- the reaction Ir(Me-amd)(CO)2* → Ir(CO)2* + Me-amd* on Ir(111) precovered with 7.4 O per nm², 1.61 nm² cell, Me-amd: N,N'-dimethylacetamidinate: harmonic transition-state theory on RPBE//rev-vdW-DF2 (remark: DFT didn't follow the whole path; may be too fast, as any rise to the separated fragments isn't counted) log10 of the reaction probability per collision from the gas (300 °C, if the layer doesn't block it) -20.7
- reaction RuCl2(CO)3* → RuCl2(CO)2* + CO* on Ru/Si-terminated CsCl-type RuSi(110) precovered with 5.1 Cl per nm², surface cell area 0.97 nm²: harmonic transition-state theory on RPBE//rev-vdW-DF2 (remark: the saddle has no imaginary mode on a rigid slab; the layer rearranges into a higher form than its reference, and a lower one may exist; may be too fast, as any rise to the separated fragments isn't counted) log10 of the reaction probability per collision from the gas (300 °C, if the layer doesn't block it) -18.4
- the reaction Ru(acac)2(CO)2* → Ru(acac)(CO)2* + acac* on Ru(10-15) precovered with 4.1 CH3 per nm², 1.69 nm² cell, acac: acetylacetonate: harmonic transition-state theory on rev-vdW-DF2 (remark: this method missed its lab check on clean surfaces' barriers; any barrier to entering the layer is left out; DFT didn't follow the whole path; may be too fast, as any rise to the separated fragments isn't counted) log10 of the reaction probability per collision from the gas (300 °C, if the layer doesn't block it) 0.0
- surface reaction MoOCl4_ads → MoCl4_ads + O_ads on Mo(110) with 10.7 × 10¹⁴ cm⁻² of preadsorbed CO, surface cell area 1.12 nm²: harmonic transition-state theory on rev-vdW-DF2 (remark: this method missed its lab check on clean surfaces' barriers; the layer rearranges into a higher form than its reference, and a lower one may exist; any barrier to entering the layer is left out; only an estimate, as no saddle converged) log10 of the reaction probability per collision from the gas (300 °C, if the layer doesn't block it) -3.9
- transfer of one chlorine atom from Al(CH3)2Cl* to the surface, leaving Al(CH3)2*, on NiAl(110) (Al/Ni-terminated, 8.5 preadsorbed CO/nm²), surface cell area 0.94 nm²: harmonic transition-state theory on r²SCAN+rVV10//rev-vdW-DF2 (remark: the same calculation in rev-vdW-DF2 missed its lab check on clean surfaces' barriers; the saddle has no imaginary mode on a rigid slab; any barrier to entering the layer is left out; may be too fast, as any rise to the separated fragments isn't counted) log10 of the reaction probability per collision from the gas (300 °C, if the layer doesn't block it) -4.1
- *BH3 → *BH2 + *H on Rh(211) predosed with chlorine to 5.6 atoms nm⁻², surface cell area 1.07 nm²: harmonic transition-state theory on RPBE//rev-vdW-DF2 (remark: any barrier to entering the layer is left out) log10 of the reaction probability per collision from the gas (300 °C, if the layer doesn't block it) 0.0
- decomposition of Si2H6* to SiH3SiH2* + H* over silicon-terminated tetragonal WSi2(112) with preadsorbed chlorine (8.0 atoms/nm²), surface cell area 1.24 nm²: harmonic transition-state theory on RPBE//rev-vdW-DF2 (remark: the layer has a lower arrangement that the search missed; the saddle has no imaginary mode on a rigid slab; the surface itself rearranges; may include a further rebuilding of the surface; any barrier to entering the layer is left out) log10 of the reaction probability per collision from the gas (300 °C, if the layer doesn't block it) -20.3
- transfer of one hydrogen atom from SiH3N(CH3)2* to the surface, leaving SiH2N(CH3)2*, on NiSi(111) (Ni/Si-terminated, 8.6 preadsorbed CO/nm²), surface cell area 1.16 nm²: harmonic transition-state theory on rev-vdW-DF2 (remark: this method missed its lab check on clean surfaces' barriers; the barrier may be too high, as the path starts above the reactants' lowest state; the surface itself rearranges; the layer rearranges into a higher form than its reference, and a lower one may exist; may be too fast, as any rise to the separated fragments isn't counted) log10 of the reaction probability per collision from the gas (300 °C, if the layer doesn't block it) -8.7
- the reaction IrF6* → IrF5* + F* on Al/Ir-terminated IrAl(110) precovered with 6.8 CH3 per nm², 1.02 nm² cell: harmonic transition-state theory on r²SCAN+rVV10//rev-vdW-DF2 (remark: the same calculation in rev-vdW-DF2 missed its lab check on clean surfaces' barriers; the saddle has no imaginary mode on a rigid slab; any barrier to entering the layer is left out; may be too fast, as any rise to the separated fragments isn't counted) log10 of the reaction probability per collision from the gas (300 °C, if the layer doesn't block it) 0.0
- the reaction H2* → 2 H* on Al-terminated Al3Ti(110) precovered with 11.4 Cl per nm², 1.4 nm² cell: harmonic transition-state theory on RPBE//rev-vdW-DF2 (remark: the layer has a lower arrangement that the search missed; the barrier may be far too high, as the path may not begin at the reactant's lowest pose; the surface itself rearranges; may include a further rebuilding of the surface; a lower path may have been missed; DFT didn't follow the whole path) log10 of the reaction probability per collision from the gas (300 °C, if the layer doesn't block it) -10.3
- reaction RhCl(CO)2* → RhCl(CO)* + CO* on Al/Rh-terminated RhAl(110) precovered with 5.9 Cl per nm², surface cell area 1.01 nm²: harmonic transition-state theory on optB88-vdW//rev-vdW-DF2 (remark: the same calculation in rev-vdW-DF2 missed its lab check on clean surfaces' barriers; may be too fast, as any rise to the separated fragments isn't counted) log10 of the reaction probability per collision from the gas (300 °C, if the layer doesn't block it) 0.0
- reaction Cu(dmap)2* → Cu(dmap)* + dmap* on Al-terminated θ-CuAl2(001) precovered with 16.4 H per nm², 1.83 nm² cell, dmap: 1-dimethylamino-2-propoxide: harmonic transition-state theory on optB88-vdW//rev-vdW-DF2 (remark: the same calculation in rev-vdW-DF2 missed its lab check on clean surfaces' barriers; the surface itself rearranges; the layer rearranges into a higher form than its reference, and a lower one may exist; may include a further rebuilding of the surface; may be too fast, as any rise to the separated fragments isn't counted) log10 of the reaction probability per collision from the gas (300 °C, if the layer doesn't block it) 0.0
- ScI3* dissociation to ScI2* and I* on the Al/Sc-terminated Al3Sc(111) surface with 10.3 preadsorbed Sc atoms per nm², surface cell area 1.16 nm²: harmonic transition-state theory on optB88-vdW//rev-vdW-DF2 (remark: the same calculation in rev-vdW-DF2 missed its lab check on clean surfaces' barriers; the saddle has no imaginary mode on a rigid slab; may be too fast, as any rise to the separated fragments isn't counted) log10 of the reaction probability per collision from the gas (300 °C) 0.0
- the reaction Co(acac)3* → Co(acac)2* + acac* on Si-terminated CoSi2(111) precovered with 16.1 Si per nm², 1.49 nm² cell, acac: acetylacetonate: harmonic transition-state theory on RPBE//rev-vdW-DF2 (remark: the barrier may be far too high, as the path may not begin at the reactant's lowest pose; DFT didn't follow the whole path; may be too fast, as any rise to the separated fragments isn't counted) log10 of the reaction probability per collision from the gas (300 °C) -23.9
- the reaction NbF5* → NbF4* + F* on Si-terminated NbSi2(10-12) precovered with 3.3 N(CH3)2 per nm², 1.53 nm² cell: harmonic transition-state theory on r²SCAN+rVV10//rev-vdW-DF2 (remark: the same calculation in rev-vdW-DF2 missed its lab check on clean surfaces' barriers; the surface itself rearranges; the search may have missed a lower arrangement of the layer; may be too fast, as any rise to the separated fragments isn't counted) log10 of the reaction probability per collision from the gas (300 °C, if the layer doesn't block it) 0.0
- Si3H8* → SiH3SiHSiH3* + H* on the Ni-terminated (100) surface of δ-Ni2Si (b < a < c setting) with 5.7 CO/nm² preadsorbed, surface cell area 1.05 nm²: harmonic transition-state theory on r²SCAN+rVV10//rev-vdW-DF2 (remark: the same calculation in rev-vdW-DF2 missed its lab check on clean surfaces' barriers) log10 of the reaction probability per collision from the gas (300 °C, if the layer doesn't block it) 0.0